Q: What does r2SCAN+U, from the elastic constants give for Sr2Co(SO3)3 (P-1)?
A: The longitudinal sound velocity v_l (polycrystalline average) is 4.63 km/s, the polycrystalline transverse sound velocity is 2.49 km/s and the elastic Debye temperature is 337 K.

Q: What does r2SCAN, from the elastic constants give for CsTe4 (P21/c)?
A: The longitudinal sound velocity v_l (polycrystalline average) is 2.11 km/s, the polycrystalline transverse sound velocity is 1.16 km/s and the elastic Debye temperature is 107 K.